Computed values

a-InGaZnO<sub>4</sub> (low density, 4.75 g/cc), Zn atom (bonded to 4 O at 1.91 to 2.07 Å), melt-quench model no. 4, without defects
functional: r²SCAN
remark: such values missed their lab check; a learned potential made the glass
⁶⁷Zn quadrupolar coupling constant C_Q: 21.2 MHz
quadrupole asymmetry parameter η: 0.74

amorphous In-Zn oxide (In:Zn = 1:3), Zn atom (neighbours O at 1.93, 1.98 and 2.00 Å; H at 1.69 Å; nearest metal Zn at 2.83 Å; 1.69 Å from the defect) at an O vacancy holding one H (charge +1; as H on metal; the missing O was bonded to 1 In and 3 Zn; nearest metals Zn at 1.9 Å, Zn at 2.0 Å, In at 2.3 Å, Zn at 2.4 Å and Zn at 3.1 Å)
functional: r²SCAN
remark: such values missed their lab check; a learned potential made the glass
⁶⁷Zn quadrupolar coupling constant C_Q: 9.2 MHz
quadrupole asymmetry parameter η: 0.42